DFT results

According to HSE06 on r2SCAN geometries, a Ga atom (bonded to 4 O at 1.83 to 1.86 Å) (the 2nd highest in coupling of 3 such) in amorphous indium gallium oxide with an atomic In:Ga ratio of 1:5 (defect-free, quenched sample 3) (remark: such values missed their lab check; a learned potential made the glass) has a C_Q (e²qQ/h) of ⁷¹Ga of 13.9 MHz.

At the LAK on r2SCAN geometries level, a Ga atom (bonded to 4 O; 3.94 Å from the defect) at an O vacancy (charge +2; the missing O was bonded to 3 In; nearest metals In at 2.3 Å, In at 2.4 Å, In at 2.8 Å, In at 3.6 Å and In at 3.6 Å) in amorphous In-Ga-Zn oxide (In:Ga:Zn = 4:1:1) (remark: such values missed their lab check; a learned potential made the glass; includes a lasting rearrangement of the glass) shows a C_Q (e²qQ/h) of ⁷¹Ga of 16.7 MHz.

At the LAK on r2SCAN geometries level, a Ga atom (bonded to 4 O; 2.88 Å from the defect) at an O vacancy (charge 0; the missing O was bonded to 3 In and 1 Zn; nearest metals In at 1.8 Å, In at 2.1 Å, Zn at 2.4 Å, In at 2.4 Å and Ga at 2.9 Å) in amorphous In-Ga-Zn oxide (In:Ga:Zn = 3:1:1) (remark: such values missed their lab check; a learned potential made the glass) shows a C_Q (e²qQ/h) of ⁷¹Ga of -13.3 MHz.

At the r²SCAN level, a Ga atom (bonded to 4 O; to 5 O without the defect; 2.28 Å from the defect) at an O vacancy (charge 0; the missing O was bonded to 2 Ga and 1 Zn; nearest metals Ga at 1.6 Å, Zn at 1.8 Å, Ga at 2.3 Å, Ga at 2.5 Å and Zn at 3.4 Å) in amorphous Ga-Zn oxide (Ga:Zn = 2:1) (remark: such values missed their lab check; a learned potential made the glass; the sign means little, as η is near 1) shows a C_Q (e²qQ/h) of ⁷¹Ga of 21.4 MHz and an asymmetry ηQ of the quadrupole coupling tensor of 0.90.

At the LAK on r2SCAN geometries level, a Ga atom (bonded to 4 O; 3.20 Å from the defect) at an O vacancy (charge +2; the missing O was bonded to 2 Ga and 1 Zn; nearest metals Zn at 1.8 Å, Ga at 2.0 Å, Ga at 2.4 Å, Ga at 3.0 Å and Zn at 3.2 Å) in amorphous gallium zinc oxide with an atomic Ga:Zn ratio of 1:1 (remark: such values missed their lab check; a learned potential made the glass) shows a C_Q (e²qQ/h) of ⁷¹Ga of 22.4 MHz.

According to HSE06 on r2SCAN geometries, a Ga atom (bonded to 4 O; 2.40 Å from the defect) at interstitial H (charge -1; as a hydroxyl; nearest metals Ga at 2.4 Å, Ga at 2.6 Å, Ga at 2.6 Å, In at 2.7 Å and In at 3.4 Å) in amorphous indium gallium oxide with an atomic In:Ga ratio of 1:1 (remark: such values missed their lab check; a learned potential made the glass; metals trap two of the electrons, and in HSE06 such forms are almost never as stable as charge +1) has a C_Q (e²qQ/h) of ⁷¹Ga of 12.8 MHz.

At the r²SCAN level, a Ga atom (neighbours O at 1.87, 1.96, 1.97 and 2.00 Å; H at 1.70 Å; nearest metal Ga at 3.04 Å; 1.7 Å from the defect) at an O vacancy holding one H (charge -1; as H on metal; the missing O was bonded to 3 In and 1 Ga; nearest metals Ga at 1.8 Å, In at 2.2 Å, In at 2.4 Å, In at 2.7 Å and Ga at 2.8 Å) in amorphous In-Ga oxide (In:Ga = 1:2) (remark: such values missed their lab check; a learned potential made the glass; metals trap two of the electrons, and in HSE06 such forms are almost never as stable as charge +1; includes a lasting rearrangement of the glass; the sign means little, as η is near 1) shows a C_Q (e²qQ/h) of ⁷¹Ga of 8.1 MHz and an asymmetry ηQ of the quadrupole coupling tensor of 0.95.

At the LAK on r2SCAN geometries level, a Ga atom (bonded to 5 O; to 6 O without the defect; 2.40 Å from the defect) at an O vacancy (charge +2; the missing O was bonded to 1 In, 2 Ga and 1 Zn; nearest metals Ga at 1.9 Å, Zn at 2.2 Å, In at 2.3 Å, Ga at 2.4 Å and Ga at 3.5 Å) in amorphous InGaZnO_x (In/Ga/Zn molar ratio 1/4/1) (remark: such values missed their lab check; a learned potential made the glass; includes a lasting rearrangement of the glass) shows a C_Q (e²qQ/h) of ⁷¹Ga of 16.0 MHz.

At the HSE06 on r2SCAN geometries level, a Ga atom (bonded to 4 O at 1.82 to 1.88 Å) (the lower in coupling of 2 such) in amorphous InGaZnO_x (In/Ga/Zn molar ratio 1/2/1) (defect-free, quenched sample 8) (remark: such values missed their lab check; a learned potential made the glass) shows a C_Q (e²qQ/h) of ⁷¹Ga of 13.8 MHz.

At the r²SCAN level, a Ga atom (bonded to 4 O at 1.83 to 1.89 Å) in amorphous gallium zinc oxide with an atomic Ga:Zn ratio of 5:1 (defect-free, quenched sample 7) (remark: such values missed their lab check; a learned potential made the glass) shows a C_Q (e²qQ/h) of ⁷¹Ga of -19.5 MHz and an asymmetry ηQ of the quadrupole coupling tensor of 0.84.

According to r²SCAN, a Ga atom (bonded to 4 O at 1.82 to 1.89 Å) (the lower in coupling of 2 such) in amorphous gallium zinc oxide with an atomic Ga:Zn ratio of 1:5 (defect-free, quenched sample 5) (remark: such values missed their lab check; a learned potential made the glass) has a C_Q (e²qQ/h) of ⁷¹Ga of -13.7 MHz and an asymmetry ηQ of the quadrupole coupling tensor of 0.66.

According to r²SCAN, a Ga atom (bonded to 4 O at 1.82 to 1.91 Å) in amorphous InGaZnO_x (In/Ga/Zn molar ratio 1/3/6) (defect-free, quenched sample 6) (remark: such values missed their lab check; a learned potential made the glass) has a C_Q (e²qQ/h) of ⁷¹Ga of 18.3 MHz and an asymmetry ηQ of the quadrupole coupling tensor of 0.81.

At the r²SCAN level, a Ga atom (bonded to 5 O at 1.91 to 2.10 Å) in amorphous InGaZnO_x (In/Ga/Zn molar ratio 2/1/3) (defect-free, quenched sample 5) (remark: such values missed their lab check; a learned potential made the glass) shows a C_Q (e²qQ/h) of ⁷¹Ga of 13.3 MHz and an asymmetry ηQ of the quadrupole coupling tensor of 0.14.

At the HSE06 on r2SCAN geometries level, a Ga atom (bonded to 4 O; 3.88 Å from the defect) at interstitial H (charge +1; as a hydroxyl; nearest metals Zn at 2.3 Å, Zn at 2.4 Å, Ga at 2.5 Å, Zn at 2.8 Å and Zn at 3.0 Å) in amorphous gallium zinc oxide with an atomic Ga:Zn ratio of 1:2 (remark: such values missed their lab check; a learned potential made the glass) shows a C_Q (e²qQ/h) of ⁷¹Ga of -18.9 MHz.

According to r²SCAN, a Ga atom (neighbours O at 1.81, 1.85, 1.87 and 1.88 Å; nearest metal Ga at 2.81 Å; 2.11 Å from the defect) at an O vacancy (charge +2; the missing O was bonded to 3 Ga; nearest metals Ga at 2.1 Å, Ga at 2.2 Å, Ga at 3.0 Å, Ga at 3.1 Å and Ga at 3.3 Å) in amorphous-phase Ga2O3 (remark: such values missed their lab check; a learned potential made the glass) has a C_Q (e²qQ/h) of ⁷¹Ga of -17.1 MHz and an asymmetry ηQ of the quadrupole coupling tensor of 0.82.

At the LAK on r2SCAN geometries level, a Ga atom (neighbours O at 1.82, 1.85 and 1.85 Å; H at 1.67 Å; nearest metal Ga at 2.98 Å; 1.67 Å from the defect) at an O vacancy holding one H (charge +1; as H on metal; the missing O was bonded to 3 Ga; nearest metals Ga at 1.8 Å, Ga at 1.8 Å, Ga at 3.3 Å, Ga at 3.4 Å and Ga at 3.4 Å) in amorphous InGaZnO_x (In/Ga/Zn molar ratio 1/3/2) (remark: such values missed their lab check; a learned potential made the glass) shows a C_Q (e²qQ/h) of ⁷¹Ga of -13.5 MHz and an asymmetry ηQ of the quadrupole coupling tensor of 0.57.

At the r²SCAN level, a Ga atom (bonded to 4 O; 3.20 Å from the defect) at an O vacancy holding one H (charge +1; as H on metal; the missing O was bonded to 2 In and 1 Ga; nearest metals In at 2.0 Å, Ga at 2.0 Å, In at 2.1 Å, Ga at 3.2 Å and Zn at 3.6 Å) in amorphous InGaZnO_x (In/Ga/Zn molar ratio 2/1/2) (remark: such values missed their lab check; a learned potential made the glass; includes a lasting rearrangement of the glass) shows a C_Q (e²qQ/h) of ⁷¹Ga of 31.0 MHz and an asymmetry ηQ of the quadrupole coupling tensor of 0.41.

According to LAK on r2SCAN geometries, a Ga atom (bonded to 5 O; 3.84 Å from the defect) at an O vacancy (charge +2; the missing O was bonded to 3 In and 1 Ga; nearest metals Ga at 1.8 Å, In at 2.1 Å, In at 2.1 Å, In at 2.6 Å and Ga at 3.8 Å) in amorphous In-Ga oxide (In:Ga = 2:1) (remark: such values missed their lab check; a learned potential made the glass; includes a lasting rearrangement of the glass) has a C_Q (e²qQ/h) of ⁷¹Ga of 13.9 MHz.

At the HSE06 on r2SCAN geometries level, a Ga atom (bonded to 4 O at 1.82 to 1.88 Å) in amorphous InGaZnO_x (In/Ga/Zn molar ratio 10/1/1) (defect-free, quenched sample 6) (remark: such values missed their lab check; a learned potential made the glass) shows a C_Q (e²qQ/h) of ⁷¹Ga of 12.4 MHz.

At the r²SCAN level, a Ga atom (bonded to 5 O; 3.63 Å from the defect) at an O vacancy with one H 3.5 Å away (charge -1; as H on metal; the missing O was bonded to 1 In and 3 Zn; the metals nearest to the vacant site are In at 1.6 Å, In at 1.8 Å, Zn at 2.0 Å, Zn at 3.6 Å and In at 3.9 Å) in InGaZnO4 (amorphous, quench rate = 270 K/ps) (remark: such values missed their lab check; a learned potential made the glass; metals trap two of the electrons, and in HSE06 such forms are almost never as stable as charge +1; includes a lasting rearrangement of the glass) shows a C_Q (e²qQ/h) of ⁷¹Ga of 16.2 MHz and an asymmetry ηQ of the quadrupole coupling tensor of 0.85.

According to HSE06 on r2SCAN geometries, a Ga atom (bonded to 4 O; 2.95 Å from the defect) at an O vacancy (charge +2; the missing O was bonded to 2 In, 1 Ga and 1 Zn; nearest metals In at 2.3 Å, Zn at 2.3 Å, In at 2.9 Å, Ga at 2.9 Å and Ga at 3.4 Å) in amorphous InGaZnO_x (In/Ga/Zn molar ratio 2/3/1) (remark: such values missed their lab check; a learned potential made the glass) has a C_Q (e²qQ/h) of ⁷¹Ga of -24.0 MHz.

At the HSE06 on r2SCAN geometries level, a Ga atom (bonded to 4 O; 3.79 Å from the defect) at interstitial H (charge -1; as a hydroxyl; nearest metals Ga at 2.4 Å, In at 2.8 Å, In at 3.0 Å, In at 3.2 Å and Ga at 3.2 Å) in amorphous In-Ga-Zn oxide (In:Ga:Zn = 3:2:1) (remark: such values missed their lab check; a learned potential made the glass; it may ionize in a larger cell; metals trap two of the electrons, and in HSE06 such forms are almost never as stable as charge +1; includes a lasting rearrangement of the glass) shows a C_Q (e²qQ/h) of ⁷¹Ga of 18.4 MHz.